Relaxed structures from a DFT study of the aqueous equilibrium [WO2(H3SiO4)2(H2O)2] ⇌ [WO2(H3SiO4)2(OH)(H2O)]⁻ + H⁺; ligand, in any protonation state: silicate

They can include metastable forms and fragments. Learned potentials proposed many of the starting structures.

A dissolved species (9 H, 12 O, 2 Si and 1 W atoms, charge -1, singlet), relaxed in B3LYP-D4 in a continuum of water:
24
pbc="F F F"
W -1.482 -0.344 0.662
O -1.151 -2.006 -0.351
Si 0.143 -2.742 -0.97
O 0.639 -1.77 -2.215
O 1.344 -2.923 0.134
O -0.318 -4.216 -1.499
O -1.323 1.57 1.112
Si -0.117 2.634 1.23
O -0.722 4.01 1.872
O 0.414 2.858 -0.321
O 1.103 2.097 2.187
O 0.609 -0.324 0.859
O -1.754 -1.006 2.245
O -0.751 0.564 -1.472
O -3.092 -0.148 -0.007
H 0.307 -4.766 -1.994
H -0.148 4.782 1.981
H 1.413 -2.103 0.672
H 1.259 1.143 2.008
H 1.306 3.202 -0.479
H 1.151 0.005 0.127
H -0.155 -0.074 -1.92
H 1.552 -1.822 -2.534
H -0.226 1.381 -1.328

A dissolved species (7 H, 11 O, 2 Si and 1 W atoms, charge -1, singlet), relaxed in B3LYP-D4 in a continuum of water:
21
pbc="F F F"
W 1.173 0.148 0.592
O -1.214 -2.816 2.461
Si -1.423 -1.193 2.429
O -0.032 -0.528 1.989
O -1.827 -0.56 3.884
O -2.594 -0.878 1.307
O -0.06 1.107 -2.898
Si 1.56 1.154 -2.661
O 1.859 0.822 -1.107
O 2.15 2.61 -3.136
O 2.378 0.04 -3.545
O 1.73 1.501 1.547
O 2.303 -1.177 0.722
O -0.514 0.098 -0.503
H 1.705 3.409 -2.815
H -3.161 -0.103 1.438
H -2.611 -0.897 4.344
H 2.386 0.122 -4.51
H -0.494 0.715 -2.091
H -1.336 -0.188 -0.066
H -1.98 -3.388 2.62

A dissolved species (7 H, 11 O, 2 Si and 1 W atoms, charge -1, singlet), relaxed in B3LYP-D4 in a continuum of water:
21
pbc="F F F"
W -0.804 -0.923 -1.401
O -2.427 -0.93 -0.265
Si -1.74 -0.886 1.236
O -0.216 -0.987 0.716
O -2.186 0.555 1.89
O -2.128 -2.121 2.232
O 3.603 0.158 -1.597
Si 2.214 0.373 -0.766
O 1.023 -0.312 -1.63
O 1.801 1.972 -0.669
O 2.314 -0.291 0.721
O -0.963 1.49 -0.692
O -0.622 -2.612 -1.757
O -1.545 -0.271 -2.841
H -1.978 0.746 2.817
H 2.199 2.525 0.021
H 1.403 -0.599 0.995
H -2.921 -2.056 2.786
H 4.404 0.636 -1.338
H -0.07 1.895 -0.641
H -1.361 1.64 0.184

A dissolved species (5 H, 10 O, 2 Si and 1 W atoms, charge -1, singlet), relaxed in B3LYP-D4 in a continuum of water:
18
pbc="F F F"
W 0.547 -1.558 0.504
O 1.67 -0.273 -0.394
Si 1.795 1.215 -1.037
O 2.071 0.975 -2.637
O 0.432 2.056 -0.727
O 3.014 2.09 -0.376
O -1.202 -2.131 1.297
Si -2.099 -0.793 0.98
O -0.858 -0.024 0.249
O -2.598 0.062 2.279
O -3.366 -1.206 0.035
O 1.513 -1.831 1.924
O 0.747 -2.911 -0.57
H -0.264 1.453 -0.354
H -4.137 -0.622 -0.02
H -3.457 -0.132 2.684
H 3.924 1.887 -0.641
H 2.266 1.744 -3.193

A dissolved species (7 H, 11 O, 2 Si and 1 W atoms, charge -1, singlet), relaxed in B3LYP-D4 in a continuum of water:
21
pbc="F F F"
W 0.181 -1.93 -0.843
O 1.083 -0.262 -1.431
Si 1.177 1.322 -1.155
O 1.403 1.738 0.41
O -0.202 2.002 -1.751
O 2.507 1.846 -1.969
O -0.988 -0.617 0.087
Si -1.519 -0.301 1.572
O -0.609 0.977 2.088
O -3.108 0.079 1.661
O -1.353 -1.615 2.536
O -0.995 -2.542 -1.969
O 1.816 -2.748 -1.537
O 0.206 -2.962 0.577
H -0.788 1.401 2.941
H -0.341 2.95 -1.607
H -0.775 -2.305 2.15
H 2.761 2.777 -1.882
H -3.395 0.945 1.334
H 2.247 -2.278 -2.268
H 0.69 1.522 1.056

A dissolved species (7 H, 11 O, 2 Si and 1 W atoms, charge -1, singlet), relaxed in B3LYP-D4 in a continuum of water:
21
pbc="F F F"
W 1.246 0.03 -1.259
O -0.842 0.279 -0.683
Si -0.899 1.823 -1.158
O 0.682 1.895 -1.634
O -1.983 2.009 -2.375
O -1.158 2.967 -0.014
O 1.081 -1.575 -0.17
Si 0.069 -2.165 0.951
O 0.435 -3.742 1.158
O -1.492 -1.997 0.499
O 0.376 -1.277 2.314
O 1.341 0.983 1.013
O 2.965 0.335 -1.168
O 1.029 -0.679 -2.831
H -2.267 2.903 -2.621
H -2.052 3.318 0.108
H 0.057 -4.233 1.903
H -1.584 -1.12 0.039
H -0.296 -1.233 3.011
H 1.026 0.328 1.675
H 2.267 1.153 1.242

A dissolved species (7 H, 11 O, 2 Si and 1 W atoms, charge -1, singlet), relaxed in B3LYP-D4 in a continuum of water:
21
pbc="F F F"
W 1.329 -0.029 -1.301
O -0.82 0.184 -0.89
Si -0.826 1.757 -1.243
O 0.759 1.826 -1.704
O -1.921 2.115 -2.402
O -0.966 2.788 0.03
O 1.134 -1.583 -0.157
Si 0.13 -2.16 0.98
O 0.444 -3.752 1.154
O -1.428 -1.922 0.554
O 0.503 -1.311 2.349
O 1.277 1.012 0.991
O 3.034 0.3 -1.121
O 1.213 -0.771 -2.865
H -2.183 3.038 -2.543
H -1.843 3.011 0.378
H 0.118 -4.229 1.932
H -1.485 -1.086 0.01
H -0.137 -1.275 3.076
H 0.64 1.739 1.103
H 1.028 0.347 1.669

A dissolved species with 12 outer waters (31 H, 23 O, 2 Si and 1 W atoms, charge -1, singlet), relaxed in B3LYP-D4 in a continuum of water:
57
pbc="F F F"
W 0.671 -1.651 0.504
O 1.33 0.279 0.549
Si 1.234 1.824 0.195
O 0.867 2.746 1.51
O -0.019 1.943 -0.907
O 2.619 2.376 -0.452
O -1.004 -0.854 1.145
Si -2.064 0.298 1.478
O -1.353 1.375 2.513
O -2.53 1.092 0.108
O -3.427 -0.298 2.14
O -0.105 -3.099 -0.138
O 2.273 -1.901 -0.57
O 1.258 -2.182 2.062
H -1.932 1.987 2.995
H -0.088 2.735 -1.463
H -3.482 -1.294 2.243
H 2.814 3.356 -0.528
H -1.792 1.542 -0.359
H 2.771 -1.111 -0.889
H 0.089 2.41 2.012
O 2.583 -3.254 -2.926
H 2.415 -2.916 -2.013
H 2.238 -2.523 -3.476
O 3.053 4.987 -0.585
H 3.962 5.227 -0.349
H 2.495 5.283 0.179
O -2.809 -3.402 -0.321
H -1.822 -3.396 -0.283
H -3.011 -2.578 -0.816
O -2.927 -0.991 -1.729
H -3.434 -0.815 -2.536
H -2.998 -0.18 -1.179
O 1.4 5.454 1.537
H 1.117 4.511 1.591
H 0.596 5.948 1.312
O 3.567 0.158 -1.913
H 2.913 0.041 -2.638
H 3.357 1.019 -1.495
O 1.616 -0.69 -3.724
H 0.885 -0.737 -3.064
H 1.245 -0.238 -4.496
O 5.187 -2.091 -2.689
H 4.364 -2.609 -2.83
H 4.847 -1.234 -2.368
O -0.182 -0.716 -1.615
H -1.128 -0.954 -1.766
H -0.191 0.265 -1.547
O -4.58 1.174 4.202
H -4.215 0.63 3.47
H -5.215 1.765 3.771
O -3.343 -2.929 2.259
H -4.11 -3.44 2.556
H -3.203 -3.164 1.297
O -0.901 -3.204 3.713
H -0.184 -2.863 3.144
H -1.718 -3.112 3.179

A dissolved species with 12 outer waters (31 H, 23 O, 2 Si and 1 W atoms, charge -1, singlet), relaxed in B3LYP-D4 in a continuum of water:
57
pbc="F F F"
W -0.027 -2.155 -0.947
O 0.924 -0.39 -1.373
Si 1.114 1.097 -0.833
O 1.374 1.135 0.799
O -0.271 1.931 -1.193
O 2.419 1.781 -1.539
O -1.162 -0.992 0.191
Si -1.813 -0.477 1.556
O -0.827 0.668 2.188
O -3.333 0.078 1.336
O -1.893 -1.648 2.726
O -1.104 -2.135 -2.341
O 1.533 -2.954 -1.74
O -0.463 -3.625 -0.083
H -1.143 1.255 2.934
H -0.292 2.893 -1.082
H -2.545 -2.357 2.618
H 2.816 2.627 -1.183
H -3.667 0.3 0.413
H 1.985 -2.483 -2.491
H 0.568 1.024 1.375
O -0.001 -1.406 -4.81
H -0.423 -1.665 -3.961
H -0.237 -0.472 -4.92
O 1.466 -1.858 0.9
H 1.688 -0.918 1.032
H 1.176 -2.185 1.79
O 3.939 0.54 -3.429
H 3.394 1.02 -2.759
H 3.947 1.117 -4.207
O -4.343 1.804 3.239
H -4.739 2.57 2.796
H -4.065 1.2 2.51
O -1.79 2.184 4.141
H -1.517 3.111 4.06
H -2.747 2.169 3.883
O -4.259 0.681 -1.051
H -3.51 0.605 -1.704
H -4.915 0.029 -1.339
O 0.568 -2.694 3.33
H -0.342 -2.316 3.276
H 0.979 -2.299 4.113
O -2.144 0.521 -2.719
H -1.819 -0.399 -2.63
H -1.484 1.058 -2.229
O 2.613 -1.829 -3.946
H 1.74 -1.597 -4.338
H 3.067 -0.968 -3.779
O 2.969 3.039 1.985
H 2.393 3.599 2.527
H 2.377 2.338 1.621
O 3.462 4.006 -0.515
H 3.371 3.771 0.443
H 4.416 4.068 -0.675
O 0.209 -5.204 2.076
H 0.415 -4.478 2.696
H -0.048 -4.713 1.262

A dissolved species with 12 outer waters (33 H, 24 O, 2 Si and 1 W atoms, charge -1, singlet), relaxed in B3LYP-D4 in a continuum of water:
60
pbc="F F F"
W 0.031 0.024 0.657
O 0.6 -1.477 -0.45
Si 1.513 -2.065 -1.642
O 1.748 -0.765 -2.637
O 2.915 -2.676 -1.062
O 0.776 -3.218 -2.521
O -0.203 1.923 1.14
Si 0.679 3.264 1.029
O -0.058 4.421 1.922
O 0.707 3.646 -0.577
O 2.205 3.036 1.591
O 2.074 0.608 0.489
O 0.233 -0.654 2.242
O 0.11 1.1 -1.533
O -1.668 -0.2 0.306
H 0.834 -4.19 -2.278
H 0.313 5.314 1.988
H 3.299 -2.23 -0.25
H 2.479 2.121 1.302
H 1.385 4.248 -0.92
H 2.408 0.797 -0.4
H 0.736 0.619 -2.123
H 2.188 -0.878 -3.493
H 0.426 2.028 -1.458
O 3.721 -1.389 1.11
H 4.63 -1.055 1.071
H 3.137 -0.588 0.964
O -2.554 -2.961 1.848
H -3.05 -3.646 2.319
H -2.749 -2.131 2.343
O -2.494 1.292 -2.368
H -1.537 1.207 -2.14
H -2.516 1.784 -3.203
O -3.53 1.843 2.36
H -2.976 2.479 2.867
H -3.434 2.116 1.419
O -1.225 -2.588 -4.297
H -0.49 -2.829 -3.685
H -0.83 -1.965 -4.925
O 2.785 3.412 4.295
H 2.598 3.293 3.337
H 3.35 4.198 4.336
O -3.262 -1.402 -2.777
H -2.532 -1.789 -3.31
H -3.003 -0.467 -2.637
O -3.061 -0.66 3.316
H -3.813 -0.792 3.912
H -3.216 0.23 2.906
O -1.961 3.626 3.81
H -2.474 4.4 4.087
H -1.294 3.977 3.181
O 3.568 -5.344 -1.067
H 4.246 -5.501 -1.742
H 3.416 -4.368 -1.078
O -3.343 2.85 -0.234
H -2.7 3.574 -0.197
H -3.049 2.294 -0.994
O 1.003 -5.774 -1.877
H 0.947 -6.348 -2.656
H 1.959 -5.774 -1.616

A dissolved species with 12 outer waters (33 H, 24 O, 2 Si and 1 W atoms, charge -1, singlet), relaxed in B3LYP-D4 in a continuum of water:
60
pbc="F F F"
W -1.422 -0.342 0.519
O -0.881 -2.018 -0.39
Si 0.49 -2.549 -1.055
O 0.771 -1.545 -2.332
O 1.791 -2.625 -0.055
O 0.24 -4.094 -1.555
O -1.593 1.581 0.912
Si -0.517 2.717 1.362
O -1.393 3.994 1.865
O 0.4 3.232 0.091
O 0.442 2.247 2.612
O 0.494 0.105 0.352
O -1.406 -0.964 2.152
O -1.215 0.353 -1.838
O -3.124 -0.473 0.022
H 0.905 -4.755 -1.244
H -0.906 4.794 2.194
H 2.389 -1.835 0.03
H 1.082 1.494 2.537
H 1.153 2.684 -0.235
H 0.949 0.578 -0.361
H -0.406 -0.064 -2.199
H 1.555 -1.672 -2.886
H -1.14 1.329 -2.011
O -2.431 -4.842 -1.482
H -2.604 -5.417 -2.243
H -1.47 -4.635 -1.534
O 3.434 -0.475 0.296
H 4.379 -0.68 0.35
H 3.168 -0.174 1.202
O 2.401 1.717 -1.036
H 2.427 1.607 -1.998
H 2.913 0.962 -0.66
O 0.022 6.071 2.868
H 0.479 6.577 2.179
H 0.725 5.523 3.299
O 1.714 4.251 4.024
H 1.314 3.488 3.543
H 2.63 4.293 3.711
O -3.141 -0.717 -3.603
H -2.422 -0.33 -3.058
H -3.472 -1.453 -3.037
O -4.6 1.049 -1.771
H -4.11 0.57 -1.065
H -4.279 0.6 -2.577
O -4.001 -2.536 -1.668
H -3.687 -1.891 -0.997
H -3.415 -3.323 -1.578
O 1.07 -2.14 2.742
H 1.325 -2.447 1.849
H 0.161 -1.79 2.617
O 2.288 -5.411 -0.311
H 2.487 -4.493 -0.038
H 3.044 -5.681 -0.857
O 2.345 0.264 2.713
H 2.896 0.378 3.502
H 1.895 -0.617 2.822
O -1.075 3.012 -2.233
H -0.518 3.237 -1.452
H -0.554 3.28 -3.005
